Simulation summary

Task: estimate the HSE06 on r²SCAN geometries result for a Ga atom (bonded to 4 O; 3.83 Å from the defect) at an O vacancy holding one H (charge -1; as H on metal; the missing O was bonded to 2 Ga and 2 Zn; nearest metals Zn at 1.3 Å, Zn at 1.6 Å, Ga at 2.3 Å, In at 2.8 Å and Ga at 3.2 Å) in amorphous InGaZnO4 quenched at 3 K/ps (remark: such values missed their lab check; a learned potential made the glass; it may ionize in a larger cell; metals trap two of the electrons, and in HSE06 such forms are almost never as stable as charge +1; the sign means little, as η is near 1).
Answer: nuclear quadrupole coupling constant C_Q of ⁷¹Ga 18.7 MHz